Computed values

r²SCAN with spin–orbit coupling predicts that monoclinic Ag₃PS₃ [C2/c, No. 15] has a r2SCAN gap with the coupling of 1.83 eV.
r²SCAN with spin–orbit coupling predicts that monoclinic TiAsO₄ [Cm, No. 8] has a r2SCAN gap with the coupling of 3.06 eV.
r²SCAN with spin–orbit coupling gives tetragonal BiIn₂Se₄ [P4/nnc, No. 126] a r2SCAN gap with the coupling of 1.50 eV.
r²SCAN with spin–orbit coupling predicts that K2ZnSiO4 [Pca21] has a r2SCAN gap with the coupling of 4.32 eV.